Computed values

Calculations on a (1 1 0)-oriented surface of PbCl2-type ytterbium dihydride (5.9 Å film) with GGA-PBEsol yield a film thickness measured between the outermost atomic centers of 5.525 Å and a minimum nearest-neighbour distance of 2.107 Å.
With DFT-LDA, we obtain for a (0001)-oriented surface of hexagonal germanium dioxide (9.4 Å film) a film thickness measured between the outermost atomic centers of 7.297 Å.
Calculations on the (100) surface of Mg3H2Cl4 (I4/mmm) (10.9 Å film) with GGA-PBEsol yield a film thickness measured between the outermost atomic centers of 10.73 Å and a minimum nearest-neighbour distance of 1.765 Å.
With GGA-PBEsol, we obtain for the (001) surface of α-cristobalite SiO2 (P43212) (5.3 Å film) (remark: doubtful) a film thickness measured between the outermost atomic centers of 4.122 Å.
Calculations on a (1 1 0)-oriented surface of potassium hydride (#225) (4.0 Å film) with GGA-PBEsol yield a film thickness measured between the outermost atomic centers of 1.734 Å and a minimum nearest-neighbour distance of 2.562 Å.
Calculations on a (0 0 1)-oriented surface of B1 lithium chloride (10.2 Å film) with GGA-PBEsol yield a film thickness measured between the outermost atomic centers of 7.747 Å.
Calculations on a (11$\bar{2}$0)-oriented surface of ScZn$_{2}$Te$_{3}$H (#187) (9.7 Å film) with GGA-PBEsol yield a film thickness measured between the outermost atomic centers of 9.532 Å and a minimum nearest-neighbour distance of 1.935 Å.
Calculations on a (1 1 0)-oriented surface of α-HAlO$_{2}$ (5.5 Å film) with GGA-PBE yield a film thickness measured between the outermost atomic centers of 8.447 Å and a minimum nearest-neighbour distance of 0.982 Å.
Calculations on a (0 0 1)-oriented surface of cubic rubidium borohydride (#216) (7.0 Å film) with GGA-PBE yield a film thickness measured between the outermost atomic centers of 4.952 Å and a minimum nearest-neighbour distance of 1.231 Å.
With GGA-PBEsol, we obtain for a (0 1 0)-oriented surface of Pt$_{4}$InSb (#12) (4.0 Å film) (remark: doubtful) a film thickness measured between the outermost atomic centers of 2.529 Å.
Calculations on a (1 1 0)-oriented surface of rock-salt sodium hydride (3.4 Å film) with GGA-PBE yield a film thickness measured between the outermost atomic centers of 1.485 Å and a minimum nearest-neighbour distance of 2.180 Å.
With GGA-PBE, we obtain for a (10$\bar{1}$0)-oriented surface of silver bifluoride (#166) (7.8 Å film) a film thickness measured between the outermost atomic centers of 6.532 Å and a minimum nearest-neighbour distance of 1.005 Å.
With GGA-PBEsol, we obtain for a (11$\bar{2}$0)-oriented surface of NaSbTe$_{2}$ (#156) (7.8 Å film) a film thickness measured between the outermost atomic centers of 5.810 Å.
Calculations on a (11$\bar{2}$0)-oriented surface of Cs$_{2}$HF (#166) (4.4 Å film) with GGA-PBE yield a film thickness measured between the outermost atomic centers of 2.123 Å and a minimum nearest-neighbour distance of 2.752 Å.
Calculations on a (0 1 0)-oriented surface of CsHClF (#46) (6.9 Å film) with GGA-PBEsol yield a film thickness measured between the outermost atomic centers of 5.164 Å and a minimum nearest-neighbour distance of 1.010 Å.
Calculations on a (10$\bar{1}$0)-oriented surface of calcium nitride hydride (#164) (12.0 Å film) with GGA-PBEsol yield a film thickness measured between the outermost atomic centers of 10.40 Å and a minimum nearest-neighbour distance of 2.249 Å.